Calculated properties

| Formula | Space group | System | Functional | Work function [eV] |
|---|---|---|---|---|
| rhombohedral Ba2NiCu(11-20) | No. 160 | 8.6 Å thick film | HSE06 hybrid DFT | 2.40 |